| compound | symmetry | method | result |
|---|---|---|---|
| tetragonal MoFeAl | I4mm, no. 107 | PBEsol | elastic tensor component C13 178.9 GPa; elastic tensor component C33 288.0 GPa; elastic tensor component C44 160.2 GPa; VRH Poisson's ratio 0.277; polycrystalline P-wave velocity 6.924 km s⁻¹; polycrystalline transverse sound velocity 3.847 km s⁻¹ |
| In4AlP5 | R3m | PBEsol | elastic tensor component C13 39.59 GPa; elastic tensor component C33 132.6 GPa; elastic tensor component C44 30.04 GPa; VRH Poisson's ratio 0.289; Vickers hardness H_V from an empirical formula 5.182 GPa; polycrystalline P-wave velocity 5.147 km s⁻¹ |